Computed values

| Compound | Symmetry | Functional | Photon energy at which the interband ε2 reaches 1 for the best-conducting or the mean polarization [eV] |
|---|---|---|---|
| rhombohedral Sn2RbSb2 | R-3m, No. 166 | r2SCAN+rVV10, for the best-conducting or the mean polarisation | 0.41 |